compound, space group, case, theory, remark, workfunction [eV]
La3Pt3P2, -, "(001) film, about 8 Å thick (on the ordered crystal's own axes)", HSE06 hybrid DFT, -, 3.72
MgV2Ir3, P4/mmm, "(110) surface, 9.9 Å film", BLYP, -, 3.92
Pt3S2Se2Te2(010), Cm, t_film = 5.8 Å, DFT (PBEsol), doubtful, 5.06
Ta7Cr6, -, "(10-11)-cut slab, around 8 angstroms thick, outermost chromium swapped out for cobalt", DFT (PBEsol), -, 4.30
MgCuAs(10-10), P63mc, t_film = 10.6 Å, r2SCAN+rVV10, doubtful, 4.53
PtSeTe(11-20), P3m1, t_film = 7.9 Å, DFT-LDA, -, 5.31
Mg3Pd, -, "(11-20) film, about 12 Å thick, with Cd for the outermost Mg", rev-vdW-DF2, -, 4.31
VCu2(10-10), P6/mmm, t_film = 7.2 Å, rev-vdW-DF2, -, 5.32
HfNi2As2, P-3m1, "(11-20) surface, 7.9 Å film", MS1, -, 4.53
Pt2In3, -, "(0001)-cut slab, around 11 angstroms thick, outermost indium swapped out for zinc", DFT (PBEsol), -, 4.69
BaMgPdAl, R3m, "(11-20) surface, 4.5 Å film", DFT (PBEsol), -, 3.20
IrZn2Ge, P63/mmc, "(0001) surface, 8.2 Å film", LDA+SOC, doubtful, 4.20
Hf6AlAs2(10-10), P-62m, t_film = 18.8 Å, TM, -, 3.77
RuCoCu, -, "(10-10) film, about 9 Å thick", HSE06 hybrid DFT, doubtful, 4.36
BaIrIn2, Cmcm, "(110) surface, 4.1 Å film", HSEsol+SOC, doubtful, 3.35
Ag2Al(010), P21/m, t_film = 10.4 Å, r2SCAN+SOC, -, 4.11
Zr2AlC(11-20), R-3m, t_film = 8.2 Å, DFT (PBEsol), -, 3.11
ordered GaTe0.5S0.5, -, "tin atom occupying a gallium lattice site (next to 1 Ga and 3 Te) in a sheet, substituted fraction x = 1/18", DFT (PBEsol), doubtful, 3.86
CoNi2, P-3m1, "(0001) surface, 12.0 Å film", r2SCAN meta-GGA, -, 4.72
RbAu3Si, R3m, "(11-20) surface, 13.6 Å film", DFT-LDA, doubtful, 3.76
MgTi2Mo, -, "(110) film, about 9 Å thick (on the ordered crystal's own axes), with Ag for the outermost Mg", DFT (PBEsol), -, 4.31
PtGaAl4(110), I41/amd, t_film = 8.4 Å, r2SCAN+SOC, -, 4.58
ruthenium diboride (RuB2), -, "(110)-cut slab, around 7 angstroms thick, outermost boron swapped out for phosphorus", DFT (PBEsol), -, 5.02
LaRhNiP2, P4/nmm, "(100) surface, 12.2 Å film", HSE06 hybrid DFT, -, 3.84
YbHg2, -, "(11-20) film, about 10 Å thick, with Mg for the outermost Hg", r2SCAN meta-GGA, -, 3.80
Ru3Ir2Co, P-3m1, "(10-10) surface, 9.2 Å film", r2SCAN meta-GGA, -, 4.80
Ir3Si, -, "(101)-cut slab, around 11 angstroms thick, outermost iridium swapped out for platinum", r2SCAN meta-GGA, -, 5.18
Au2Ga5, C2/c, "(001) surface, 9.8 Å film", DFT (PBEsol), -, 4.29
SrGaP(001), Pnma, t_film = 8.7 Å, DFT (PBEsol), -, 3.66
LaRhAsO, P4/nmm, "(100) surface, 8.2 Å film", DFT (PBEsol), -, 3.65
ordered Ba0.5Sr0.5F(11-20), R-3m, t_film = 4.4 Å, r2SCAN meta-GGA, -, 2.13
TiIr5(100), Cmmm, t_film = 7.6 Å, HISS, -, 5.15